{"formula": "monoclinic HfO2", "sg": "P21/c", "case": "Ti on Hf's site, charge +1, spin 1/2, about C1 symmetry", "xc": "HSE06", "net spin on all the Hf atoms [electrons]": -0.03, "net spin on all the O atoms [electrons]": 1.06, "net spin on all the Ti atoms [electrons]": -0.03}
{"formula": "hafnium silicate", "sg": "I41/amd", "case": "Si-site vacancy (V(Si)), defect charge -1, electron spin 1/2, point symmetry ~C1", "xc": "HSE06", "net spin on all the Hf atoms [electrons]": 0.00, "net spin on all the O atoms [electrons]": 1.00, "net spin on all the Si atoms [electrons]": 0.00}
{"formula": "HfZrO4", "sg": "Pc", "case": "Ti on Hf's site, polar orthorhombic phase, Hf and Zr in alternate (001) planes, charge +2, spin 1, about C1 symmetry", "xc": "DD-PBE0 on HSE06 geometries", "remark": "a lower, rearranged state exists", "net spin on all the Hf atoms [electrons]": -0.01, "net spin on all the O atoms [electrons]": 2.10, "net spin on all the Ti atoms [electrons]": -0.06, "net spin on all the Zr atoms [electrons]": -0.03}